DFT results

Crystal  Space group  Theory  Remark  ΔE relative to the Pmm2 ordered structure (56% unlike pairs) [meV/atom]
Cu4Ge2Se3S3  Pm  DFT-HSE06  doubtful: it includes the strain energy of another functional's geometry  250.1